Within HSE06-D3(BJ)//r2SCAN+rVV10, Mo(CO)6 adsorbed on a full inhibitor layer of butanoic acid (bound by nPrCOOH + OH* → C4H7O2* + H2O; 3.4 per nm²), less one molecule per cell, on a-SiO2 slab with 4.1 surface OH per nm² (1.45 nm² cell) (remark: not checked against measurements; one patch of a glass that a learned potential made; the slab has a lower form) is found to have a molecular adsorption energy (negative if bound) of -0.76 eV.
Within r2SCAN+rVV10, SiH2(NEt2)2 adsorbed on β-Si3N4(0001) with 6.0 NH2 and 6.0 NH per nm² (coverage 0.67 per nm², intact) (remark: not checked against measurements) is found to have an adsorption energy (negative if bound) of -0.74 eV.
Within harmonic transition-state theory on RPBE//rev-vdW-DF2, N2H4* → 2 NH2* on Cl-precovered Rh(111) (4.0 Cl/nm²) (1.01 nm² cell) is found to have a log10 of the forward rate constant in s⁻¹ (200 °C) of 9.3, a log10 of the forward rate constant in s⁻¹ (300 °C) of 10.0, a log10 of the forward rate constant in s⁻¹ (400 °C) of 10.5 and a log10 of the backward rate constant in s⁻¹ (300 °C, per site at unit coverages) of 1.4.
An O atom (bonded to 2 In and 1 Ga; 2.56 Å from the defect) at an O vacancy holding two H (charge 0; as two H on metals; the missing O was bonded to 1 In, 1 Ga and 2 Zn; nearest metals In at 1.9 Å, Ga at 2.0 Å, Zn at 2.1 Å, Zn at 2.2 Å and Zn at 3.6 Å) in amorphous In-Ga-Zn-O (In:Ga:Zn = 2:1:1) was studied in HSE06 on r2SCAN geometries (remark: such values missed their lab check; a learned potential made the glass; the sign means little, as η is near 1), where its quadrupole coupling C_Q of ¹⁷O equals 4.14 MHz.
H(i)–Ag(Si) in c-silicon (net spin 2 μB at charge 0 and 1 μB at charge -1) was studied in DD-r2SCAN (remark: the spin is unsure; such values missed their lab check), where its vertical emission energy if radiative (electron capture at charge 0) equals 0.27 eV, its vertical photoionization energy (electron release from charge -1) equals 0.54 eV, its vertical emission energy if radiative (hole capture at charge -1) equals 0.61 eV and its vertical photoionization energy (hole release from charge 0) equals 0.88 eV.
The Ga(Ge) defect in rutile germanium oxide (charge -1, no free-carrier scattering, 1e20 defects/cm³) was studied in PBEsol (partly with r2SCAN force constants) + T-matrix and Boltzmann transport (remark: the same calculation in r2SCAN missed its lab check on dopants that give free carriers), where its mean phonon-defect scattering rate from the mass change alone (1.5 THz) equals 0.00032 ns⁻¹, its mean phonon-defect scattering rate from the mass change alone (2 THz) equals 0.0010 ns⁻¹, its mean phonon-defect scattering rate from the mass change alone (3 THz) equals 0.0067 ns⁻¹, its mean phonon-defect scattering rate from the mass change alone (4 THz) equals 0.038 ns⁻¹, its mean phonon-defect scattering rate from the mass change alone (6 THz) equals 0.20 ns⁻¹ and its mean phonon-defect scattering rate from the mass change alone (8 THz) equals 0.13 ns⁻¹.
Within HISS, the Re(Hf) defect in m-hafnium dioxide (net spin 0 μB at charge +3 and 1 μB at charge +2) (remark: the host also self-traps holes; such barriers missed their lab check, and real ones can be far lower) is found to have a classical capture barrier from the configuration-coordinate curves (hole capture at charge +2) of 0.07 eV and a Marcus capture barrier (hole capture at charge +2) of 0.05 eV.
Within r2SCAN ΔSCF on r2SCAN+rVV10 geometries, a surface Al atom (bonded to 6 Ru and 2 Al, and to Cl and Mo of the adsorbate; level with the adsorbate-free surface's top heavy atom) beside reacted MoCl5 (split into Cl4Mo (on Al and Ru) and Cl (on Al and Ru)) on bare RuAl (110) substrate (coverage 1.00 per nm²) (remark: its lab check passed, but had no case like this; its calibration, in a metal, may not carry over; other products may be lower) is found to have a core-level Al 2p3/2 binding energy (from the Fermi level, calibrated to one measured line) of 72.23 eV.
Within r²SCAN, molecular O2 at an interstitial site in a-InGaZnO4 (at a site beside a void where it rests at charge 0 as a triplet O2 molecule, with O bonded to In at 2.62 Å, and O bonded to no metal) (remark: a learned potential made the glass; not checked against measurements, and a related check on crystals missed; one site in one model; includes a lasting rearrangement of the glass) is found to have a transition level below conduction band (0/-2) of 0.56 eV and a transition level below conduction band (-1/-2) of 0.66 eV.
Within PBE0-D3(BJ), the gas-phase reaction Ru(iPr-amd)2 + H2O → Ru(OH)(iPr-amd) + HiPr-amd (iPr-amd: N,N'-diisopropylacetamidinato) (remark: not checked against measurements; the saddle lies below the separated products; the barrier from the reactants' complex may be much higher) is found to have an activation enthalpy at 298 K (one step, from separated reactants) of -6.3 kJ/mol and an activation entropy at 298 K and 1 bar (one step, from separated reactants) of -155 J/(mol K).
one Ga atom on free-standing monolayer 1T-TiS2 with two S vacancies, one in each face and as close as they can be (where it lands) was studied in r2SCAN+rVV10 (remark: this method missed its lab check), where its distance from the sheet's mid-plane equals 3.17 Å.
Within rev-vdW-DF2//r2SCAN+rVV10, the reaction MoOCl4 → MoCl4* + O* on bare WC(0001), ending in W (0.88 nm² cell) (remark: not checked against measurements) is found to have a reaction energy (from the separated reactants to the adsorbed products) of -6.78 eV.
gaseous [GaH3]2 (name: gallium trihydride dimer) was studied in CCSD(T)//ωB97X-D3(BJ), where its vertical ionization energy equals 11.19 eV.
Within r2SCAN + dilute-defect thermodynamics with r2SCAN vibrations, the Li(i) defect in Al3Li in Pm-3m (in an open site, not as a dumbbell, lowest such form found) (remark: not checked against measurements) is found to have a log10 of the equilibrium concentration per lattice site at 400 °C (stoichiometric crystal) of -15.9, a log10 of the equilibrium concentration per lattice site at 400 °C (0.2 at.% excess Al) of -15.9 and a log10 of the equilibrium concentration per lattice site at 400 °C (0.2 at.% excess Li) of -15.8.
Within a collision-limit estimate on CCSD(T)//PBE0-D3(BJ), the gas-phase reaction GeMe2F2 → GeMe2F + F (remark: not checked against measurements) is found to have a log10 of an upper bound on the high-pressure rate constant in s⁻¹ (200 °C) of -44.2, a log10 of an upper bound on the high-pressure rate constant in s⁻¹ (300 °C) of -33.4 and a log10 of an upper bound on the high-pressure rate constant in s⁻¹ (400 °C) of -25.8.
Within ωB97M-V/SMD//B3LYP-D4 with no outer waters, the aqueous species Ru(NH3)2(OH)(H2O)3⁺ (octahedral, singlet) is found to have an intrinsic atomic orbital charge on Ru of 0.81 e, a mean intrinsic atomic orbital charge per ammonia ligand of 0.24 e, a mean intrinsic atomic orbital charge per water ligand of 0.13 e, an intrinsic atomic orbital charge on the hydroxide ligand of -0.69 e and an intrinsic atomic orbital charge on the most positive H of 0.429 e.